GGA-PBEsol run on Ba2Ag2AsSb (P-6m2) finished: atomic volume = 28.6 Å³ per atom
r2SCAN+D3(BJ) run on Hf2TiS4Se2 (C2/m) finished: atomic volume = 22.2 Å³ per atom